DFT results

## AgRhS2 (space group P21/m)
DFT-r2SCAN results
rms displacement at 298 K (Ag, a): 0.186 Å
rms displacement at 298 K (Ag, b): 0.225 Å
rms displacement at 298 K (Ag, c): 0.089 Å
rms displacement at 298 K (Rh, a): 0.068 Å
rms displacement at 298 K (Rh, b): 0.065 Å
rms displacement at 298 K (Rh, c): 0.070 Å

## BeO (space group P63/m), at 300 K
DFT-r2SCAN results
cubic forces at classical thermal displacements percent of harmonic: 13
four phonon percent of heat carrying phonons scattering: 4
tunnelling percent of conductivity: 1